- bare W(110), ordered monolayer of the phosphonic acid C4H11O3P (R-PO(OH)2 → RPO3* + H2, R = butyl), 4.72 molecules per nm², 1 per cell: BEEF-vdW on rev-vdW-DF2 geometries (remark: not checked against measurements) reaction energy per molecule (from the uncoated surface and the gas, negative if favourable) -3.15 eV, work function of the uncoated surface 5.07 eV
- bare Cu(100), ordered monolayer of the carboxylic acid C5H10O2 (R-COOH → RCOO* + ½ H2, R = butyl), 3.94 molecules per nm², 1 per cell: BEEF-vdW on rev-vdW-DF2 geometries (remark: not checked against measurements) reaction energy per molecule (from the uncoated surface and the gas, negative if favourable) -0.76 eV, work function of the uncoated surface 4.73 eV
- bare m-HfO2(-111) surface, ordered monolayer of the amine C12H27N (R-NH2 → RNH2*, R = dodecyl), 2.29 molecules per nm², 1 per cell: r²SCAN+rVV10 on rev-vdW-DF2 geometries (remark: not checked against measurements) reaction energy per molecule (from the uncoated surface and the gas, negative if favourable) -2.49 eV
- pristine (110) facet of Mo, ordered monolayer of the sulfonic acid C18H38O3S (R-SO3H → RSO3* + ½ H2, R = octadecyl), 3.58 molecules per nm², 1 per cell: rev-vdW-DF2 (remark: not checked against measurements) reaction energy per molecule (from the uncoated surface and the gas, negative if favourable) -3.91 eV, reaction energy per area (from the uncoated surface and the gas, negative if favourable) -14.0 eV/nm², work function of the uncoated surface 4.82 eV
- α-cristobalite SiO2(101) with 4.9 single silanols per nm², ordered monolayer of the aminosilane C22H49NSi (O-H* + R-SiMe2(NMe2) → O-SiMe2R* + HNMe2, R = octadecyl), 2.45 molecules per nm², 2 per cell: rev-vdW-DF2 (remark: not checked against measurements) reaction energy per molecule (from the uncoated surface and the gas, negative if favourable) -2.05 eV, reaction energy per area (from the uncoated surface and the gas, negative if favourable) -5.0 eV/nm²
- pristine α-Al2O3(0001), ordered monolayer of the sulfonic acid C18H38O3S (R-SO3H → RSO3* + H*, R = octadecyl, H* on a surface anion), 5.11 molecules per nm², 1 per cell: rev-vdW-DF2 (remark: not checked against measurements) reaction energy per molecule (from the uncoated surface and the gas, negative if favourable) -3.73 eV, reaction energy per area (from the uncoated surface and the gas, negative if favourable) -19.1 eV/nm²
- β-Si3N4(0001) with OH at 6.0 × 10¹⁴ cm⁻² and NH at 6.0 × 10¹⁴ cm⁻², ordered monolayer of the silanetriol C18H40O3Si (O-H* + R-Si(OH)3 → O-Si(OH)2R* + H2O, R = octadecyl), 4 molecules per nm², 2 per cell: BEEF-vdW on rev-vdW-DF2 geometries (remark: not checked against measurements; the silanes aren't cross-linked) reaction energy per molecule (from the uncoated surface and the gas, negative if favourable) -1.21 eV
- clean GaN(10-10), ordered monolayer of the thiol C18H38S (R-SH → RS* + H*, R = octadecyl, H* on a surface anion), 3.04 molecules per nm², 1 per cell: optB88-vdW on rev-vdW-DF2 geometries (remark: not checked against measurements) reaction energy per molecule (from the uncoated surface and the gas, negative if favourable) -4.86 eV
- clean Cu2O(111), ordered monolayer of the carboxylic acid C9H18O2 (R-COOH → RCOO* + H*, R = octyl, H* on a surface anion), 3.23 molecules per nm², 1 per cell: r²SCAN+rVV10 on rev-vdW-DF2 geometries (remark: not checked against measurements; a non-stoichiometric surface may be more stable; protons moved, so the layer isn't quite the equation's product; includes a rearrangement of the surface) reaction energy per molecule (from the uncoated surface and the gas, negative if favourable) -2.17 eV
- bare monoclinic WO3(001), ordered monolayer of the thiol C2H6S (R-SH → RS* + H*, R = ethyl, H* on a surface anion), 1.84 molecules per nm², 1 per cell: r²SCAN+rVV10 on rev-vdW-DF2 geometries (remark: not checked against measurements; protons moved, so the layer isn't quite the equation's product) reaction energy per molecule (from the uncoated surface and the gas, negative if favourable) -1.14 eV
- pristine (0001) facet of Ru, ordered monolayer of the phosphonic acid C4H11O3P (R-PO(OH)2 → RPO3H* + ½ H2, R = butyl), 3.17 molecules per nm², 1 per cell: optB88-vdW on rev-vdW-DF2 geometries (remark: not checked against measurements) reaction energy per molecule (from the uncoated surface and the gas, negative if favourable) -2.50 eV
- bare m-ZrO2(-111) surface, ordered monolayer of the thiol C18H38S (R-SH → RS* + H*, R = octadecyl, H* on a surface anion), 2.25 molecules per nm², 1 per cell: BEEF-vdW on rev-vdW-DF2 geometries (remark: not checked against measurements) reaction energy per molecule (from the uncoated surface and the gas, negative if favourable) -2.23 eV
- bare Co(0001), ordered monolayer of the phosphonic acid C4H11O3P (R-PO(OH)2 → RPO3H* + ½ H2, R = butyl), 3.81 molecules per nm², 1 per cell: rev-vdW-DF2 (remark: not checked against measurements) reaction energy per molecule (from the uncoated surface and the gas, negative if favourable) -1.90 eV, reaction energy per area (from the uncoated surface and the gas, negative if favourable) -7.2 eV/nm², work function of the uncoated surface 5.22 eV
- clean TiN(100), ordered monolayer of the phosphonic acid C4H11O3P (R-PO(OH)2 → RPO3* + H2, R = butyl), 3.2 molecules per nm², 2 per cell: BEEF-vdW on rev-vdW-DF2 geometries (remark: not checked against measurements) reaction energy per molecule (from the uncoated surface and the gas, negative if favourable) -3.02 eV, work function of the uncoated surface 3.15 eV
- clean TiO2 anatase (101), ordered monolayer of the sulfonic acid C12H26O3S (R-SO3H → RSO3* + H*, R = dodecyl, H* on a surface anion), 2.58 molecules per nm², 1 per cell: r²SCAN+rVV10 on rev-vdW-DF2 geometries (remark: not checked against measurements) reaction energy per molecule (from the uncoated surface and the gas, negative if favourable) -3.04 eV
- pristine (111) facet of Au, ordered monolayer of the thiol C11H24S (R-SH → RS* + ½ H2, R = undecyl), 4.58 molecules per nm², 1 per cell: rev-vdW-DF2 (remark: not checked against measurements; without the metal adatoms that real thiolates bind; without the herringbone reconstruction) reaction energy per molecule (from the uncoated surface and the gas, negative if favourable) -1.43 eV, reaction energy per area (from the uncoated surface and the gas, negative if favourable) -6.6 eV/nm²